First-principles data

Calculations on the Se<sub>Bi</sub><sup>×</sup> defect in Po<sub>2</sub>Bi<sub>2</sub>Se in R-3m, no. 166 (35-atom cell, from the pure elements) with rVV10 yield a formation energy of 1.2 eV.
With MACE-MPA-0 (machine-learned potential), we obtain for the (100) surface of Zn5STe4 in Imm2 (8.4 Å film) a surface energy γ of 0.2 J m-2.
Calculations on Pd<sub>2</sub>Pt<sub>5</sub>Fe<sub>5</sub> in C2/m, no. 12 with r²SCAN yield a net magnetization of 1.5 μB/atom.
With PBEsol, we obtain for the Mn<sub>Mg</sub> defect in Sc<sub>3</sub>MgS in Pm-3m, no. 221 (1 in 8) a substitutional energy of 1.6 eV.
Calculations on the Mg<sub>i</sub><sup>×</sup> defect in CuAg<sub>5</sub>Mg<sub>2</sub> in Pbam, no. 55 (32-atom cell) with AM05 yield a density of states N(E) averaged over approximately E<sub>F</sub> ± 0.4 eV of 0.271 states/eV per atom.
Calculations on Rh<sub>3</sub>W in P6<sub>3</sub>/mmc, no. 194 with HSE06 yield a density of states N(E) averaged over approximately E<sub>F</sub> ± 0.4 eV of 0.540 states/eV per atom.
Calculations on a (110) slab of AlCuNiCo in F-43m, no. 216 (6.0 Å film) with r²SCAN (remark: doubtful: it includes the strain energy of another functional's geometry) yield a surface energy γ of 1.9 J m-2.
Calculations on Ga substituting for Pt in CrPt4PdP in P4/mmm (1 in 16) with SevenNet-0 (machine-learned potential) yield a substitutional energy of -0.5 eV.